DFT results

1. hydroxylated m-HfO₂(1̄11) (2.3 terminal OH/nm², 2.3 bridging OH/nm²), reaction [C6H6N]* + HfCl4 → Cl* + [C6H6N]HfCl3 at a full inhibitor layer of aniline (bound by aniline + OH* → C6H6N* + H2O; 4.6 per nm²), less one molecule per cell,, 1.31 nm² supercell, gas pressure 10 Pa: transition-state theory on optB88-vdW//r²SCAN+rVV10 (remark: not checked against measurements; with estimated vibrations) Arrhenius activation energy of desorption of the gaseous product (250 °C) 0.96 eV, log10 of the rate constant of desorption of the gaseous product in s⁻¹ (250 °C) 10.7